C12H16B2Mg [P21/c] by r2SCAN+rVV10 → distance to the next valence band 0.00 eV
rhombohedral BaBi<sub>2</sub>S<sub>6</sub>Sn [R3, no. 146] by r2SCAN+rVV10 → mean Bader basin volume (Ba) 27.9 Å³, mean Bader basin volume (Bi) 22.8 Å³, mean Bader basin volume (Sn) 15.3 Å³, mean Bader basin volume (S) 30.6 Å³
ScNiIn [Pmma] by r2SCAN → resistivity times mean free path along worst axis 31.3 ×10⁻¹⁶ Ω m²
orthorhombic CuPdRhSc [Pmmm, no. 47] by r2SCAN → permittivity at 633 nm (ε1) 17, permittivity at 633 nm (ε2) 30